We ran PW6B95-D3(BJ)//ωB97X-D3(BJ) on the gas-phase abstraction ReCl5 + H → ReCl4 + HCl (remark: the same calculation in ωB97M-V missed its lab check on transition metals' reaction enthalpies; strong spin-orbit coupling is left out) and found that its enthalpy of reaction at 298 K is -162.5 kJ mol⁻¹.